crystal	space group	system	theory	remark	ionisation energy [eV]
AlInSe3(11-20) surface	P61	-	r²SCAN+rVV10	-	6.07
InMg2AgS4(110) surface	Pmn21	-	r²SCAN+rVV10	-	6.14
TiZr2O6(110) surface	P42/mnm	-	r2SCAN	-	7.60
petedunnite (CaZnSi2O6)	C2/c	(110) surface	r2SCAN	-	7.54
WLa6O12(0001) surface	R-3	-	r2SCAN	-	5.53
CsK2HoP2O8(0001) surface	P-3m1	-	r2SCAN	4f levels left out	5.40
BiAl2P(110) surface	I-42d	-	r²SCAN+rVV10	-	5.13
Al2Ca3As4(10-1) surface	C2/c	-	r²SCAN+rVV10	-	4.27
KBrO4(001) surface	Pnma	-	r2SCAN	-	8.19
Rb3BP2(11-1) surface	C2/c	-	r2SCAN	-	2.94
SrSmFeO4	I4mm	(110) surface	r2SCAN	4f levels left out	4.88
ZnDy2S4(101) surface	Pnma	-	r²SCAN+rVV10	4f levels left out	5.84
In2Zn5Te8(100) surface	I-4m2	-	r²SCAN+rVV10	-	5.41
ordered CdGeAs0.5P1.5(30-1) surface	C2	-	r2SCAN	-	5.31
ZnTiNb2O8	C2/c	(010) surface	r²SCAN+rVV10	-	7.55
BiTeSe(20-1) surface	C2/m	-	r2SCAN	-	5.15
rorisite (CaClF)	P4/nmm	(001)-oriented surface	r2SCAN	-	8.40
antifluorite Be2C(111) surface	-	-	r2SCAN	-	3.49
SrLi2Br4(001) surface	Pnma	-	r2SCAN	-	7.07
GaRbI3(011) surface	P21/c	-	r2SCAN	-	5.80
IrCs2OCl5(021) surface	Cmcm	-	r2SCAN	-	5.77
reidite (ZrSiO4)	I41/a	(001)-oriented surface	r²SCAN+rVV10	-	7.74
AlSc3O6(21-31) surface	R-3	-	r2SCAN	-	6.06
GaBiS3(101) surface	P21/m	-	r²SCAN+rVV10	-	6.01